First-principles data

r2SCAN meta-GGA run on CaNiSi2 (space group R-3m, no. 166) finished: absolute value of the nuclear quadrupole coupling constant of nickel = 2.41 MHz, highest-frequency Ni NQR line = 1.20 MHz, main component Vzz of the EFG tensor at Si = 0.18 ×10²¹ V/m², Si quadrupolar asymmetry parameter ηQ = 0.00
r2SCAN+rVV10 run on BaBiSe2F (space group P4/nmm, no. 129) finished: electron effective mass in the ab plane = 0.12 m0, effective mass of electrons along the crystallographic c axis = 26 m0
r2SCAN meta-GGA run on CaY2Cu (space group P4/mmm) finished: real permittivity ε′ at 633 nm = -7.3, imaginary part of the relative permittivity at 633 nm = 14
r2SCAN meta-GGA run on antiperovskite Mn4N (space group Pm-3m) finished: color coordinate L* = 74, CIE 1976 a* coordinate = -3, CIELAB b* = 5, chroma C* = 6
r2SCAN meta-GGA run on K3Li2ZnF8 (space group C2/m, no. 12) finished: formation energy = -2.75 eV atom⁻¹
r2SCAN meta-GGA run on Ba2Mg2GeSi (space group P-6m2, no. 187) finished: electron effective mass in the ab plane = 0.18 m0, effective mass of electrons along the crystallographic c axis = 0.92 m0
r2SCAN meta-GGA run on RbTcO3 (space group P-1, no. 2) finished: E above hull = 8 meV/atom, cohesion energy = 4.89 eV atom⁻¹, density = 4.01 g cm⁻³
r2SCAN meta-GGA run on Mn12P5 (space group I4/m) finished: resistivity–mean free path product along the worst axis = 29.0 ×10⁻¹⁶ Ω m², degree of transport spin polarisation = -34 %
r2SCAN meta-GGA run on SmRe2 (space group P63/mmc, no. 194) finished: ωp = 3.69 eV, RMS Fermi velocity = 3.54 ×10⁵ m/s, ρλ = 15.0 ×10⁻¹⁶ Ω m², plasma frequency along the direction where it is lowest = 3.64 eV, maximum Drude plasma frequency = 3.80 eV, resistivity–mean free path product along the best axis = 13.7 ×10⁻¹⁶ Ω m²
r2SCAN+rVV10 run on LiSrScCl6 (space group P-31c, no. 163) finished: main component Vzz of the EFG tensor at Cl = 5.27 ×10²¹ V/m², Cl quadrupolar asymmetry parameter ηQ = 0.70, absolute value of the nuclear quadrupole coupling constant of chlorine = 10.4 MHz, highest-frequency Cl NQR line = 5.61 MHz
r2SCAN meta-GGA run on TiCu5Zn4 (space group P4/mmm, no. 123) finished: avg. Bader charge (Ti) = 1.21 e, avg. Bader charge (Cu) = -0.37 e, avg. Bader charge (Zn) = 0.16 e
r2SCAN+rVV10 run on RbLiSb2Se4 (space group Cmcm, no. 63) finished: absolute value of the nuclear quadrupole coupling constant of lithium = 0.104 MHz, highest-frequency Li NQR line = 0.055 MHz, main component Vzz of the EFG tensor at Sb = 1.54 ×10²¹ V/m², Sb quadrupolar asymmetry parameter ηQ = 0.78, absolute value of the nuclear quadrupole coupling constant of antimony = 20.2 MHz, highest-frequency Sb NQR line = 5.55 MHz
r2SCAN+U run on BaInMoF6 (space group P-3) finished: electron density-of-states effective mass = 1.3 m0, effective density of states in the conduction band at 300 K = 3.7e+19 cm^-3, separation between the lowest conduction band and the next one of the same spin = 1.45 eV, mh = 3.7 m0, hole density-of-states effective mass = 4.9 m0, valence band effective density of states Nv at 300 K = 2.7e+20 cm^-3
r2SCAN meta-GGA run on Rb2HAsO4·6H2O (space group Cc, no. 9) finished: Rb 4p PDOS per atom integrated over occupied states = 6.0, occupied Rb 4p band centre relative to the VBM = -8.00 eV, H 1s PDOS per atom integrated over occupied states = 0.4, occupied H 1s band centre relative to the VBM = -6.17 eV, As 4s PDOS per atom integrated over occupied states = 0.5, occupied As 4s band centre relative to the VBM = -7.93 eV
r2SCAN shifted to the HSE06 gap run on Na2In2(HPO4)4·H2O (space group P-1, no. 2) finished: 589 nm refractive index along an indicatrix axis inclined at 16° to a = 1.57, refractive index at 20° from [001] at a wavelength of 589 nm = 1.57, principal refractive index at 589 nm (45° from b) = 1.58
r2SCAN meta-GGA run on TiMoB3 (space group Cmcm, no. 63) finished: reflectance at 450 nm = 51 %, reflectance at 550 nm = 53 %, reflectance at 633 nm = 57 %, reflectance at 650 nm = 57 %